Task: estimate the r2SCAN-D4//ωB97X-D3(BJ) result for the gas-phase reaction Si(CH3)3(N(CH3)2) + SiH(NH2)3 → SiH(CH3)3 + Si(NH2)3(N(CH3)2) (second reactant: a molecular model of a hydride on nitride; surface modeled: silicon nitride) (remark: not checked against measurements).
Answer: ΔH‡ (298 K, singlet path, vs. separated reactants) 92.8 kJ/mol

Q: What does r2SCAN+rVV10 with HSE06 band edges + a hydrogenic model with r2SCAN's band mass give for tin at the indium position (Sn_In) in ZB indium arsenide (under the most favourable growth conditions for the dopant, Δμ_Sn = -0.18 eV and Δμ_In = -0.72 eV relative to the elemental phases) (remark: not checked against measurements)?
A: The formation energy (charge 0, Fermi level at VBM) is -0.09 eV.